Simulation summary

At the DFT (LDA) level, antifluorite Rb2Se (space group Fm-3m) (-0.75% biaxial strain in the (001) plane) shows an energy relative to the unstrained cell of 0.447 meV/atom and a mean in-plane stress, positive in tension of -0.240 GPa. At the PET-OMAD-S (machine-learned potential) level, zinc-blende TeZn (-1.5% (001) biaxial strain) shows an energy relative to the unstrained cell of 2.620 meV/atom and a mean in-plane stress, positive in tension of -1.009 GPa. According to PET-OMAD-S (machine-learned potential), strontiofluorite (F$_{2}$Sr) (+1.5% (110) biaxial strain) has an energy relative to the unstrained cell of 2.775 meV/atom and a mean in-plane stress, positive in tension of 1.802 GPa. According to revTPSS, tetragonal PtS (-1.5% uniaxial deformation along [001]) has an energy relative to the unstrained cell of 2.292 meV/atom and a uniaxial stress, positive in tension of -2.633 GPa. According to PET-MAD-S 1.6 (machine-learned potential), 2H-CSi (space group P6$_{3}$mc) (-2.4% uniaxial deformation along [0001]) has an energy relative to the unstrained cell of 9.437 meV/atom and a uniaxial stress, positive in tension of -12.22 GPa. According to PET-OMat-S (machine-learned potential), cubic CaF$_{2}$ (-1.5% (001) biaxial strain) has an energy relative to the unstrained cell of 3.520 meV/atom and a mean in-plane stress, positive in tension of -2.731 GPa. According to MACE-MPA-0 (machine-learned potential), hcp Y (space group P6$_{3}$/mmc) (+0.75% (11-20) biaxial strain) has an energy relative to the unstrained cell of 0.990 meV/atom and a mean in-plane stress, positive in tension of 0.648 GPa. According to DFT-PBEsol, rhombohedral AlF$_{3}$ (+3% biaxial (0001) strain at constant perpendicular cell length) has an energy relative to the unstrained cell of 1.903 meV/atom and a mean in-plane stress, positive in tension of 1.675 GPa. According to PET-OMat-S (machine-learned potential), the scandium gold germanide ScAuGe (space group P6$_{3}$mc) (-4.5% biaxial (0001) strain at constant perpendicular cell length) has an energy relative to the unstrained cell of 78.91 meV/atom and a mean in-plane stress, positive in tension of -16.56 GPa. According to PET-OMat-S (machine-learned potential), tetragonal O$_{2}$Zr (+2% (001) biaxial strain) has an energy relative to the unstrained cell of 14.61 meV/atom and a mean in-plane stress, positive in tension of 9.770 GPa. At the SCAN level, zinc-blende CdTe (space group F-43m) (+1% (001) biaxial strain) shows an energy relative to the unstrained cell of 1.191 meV/atom and a mean in-plane stress, positive in tension of 0.385 GPa. At the DFT-PBEsol level, C (space group Fd-3m) (+2% biaxial strain in the (001) plane) shows an energy relative to the unstrained cell of 15.56 meV/atom and a mean in-plane stress, positive in tension of 21.79 GPa. According to DFT-r2SCAN, α-GeTe (space group R3m) (-3% (0001) biaxial strain) has an energy relative to the unstrained cell of 15.03 meV/atom and a mean in-plane stress, positive in tension of -2.860 GPa. According to MACE-MPA-0 (machine-learned potential), ordered In$_{0.5}$Al$_{0.5}$P (space group P3m1) (-3% (0001) biaxial strain) has an energy relative to the unstrained cell of 23.84 meV/atom and a mean in-plane stress, positive in tension of -5.564 GPa. According to PET-MAD-S 1.6 (machine-learned potential), rutile O$_{2}$Sn (-1.5% (001) biaxial strain) has an energy relative to the unstrained cell of 5.564 meV/atom and a mean in-plane stress, positive in tension of -5.032 GPa. According to DFT-PBEsol, B1 ClNa (+0.75% (001) biaxial strain) has an energy relative to the unstrained cell of 0.118 meV/atom and a mean in-plane stress, positive in tension of 0.457 GPa.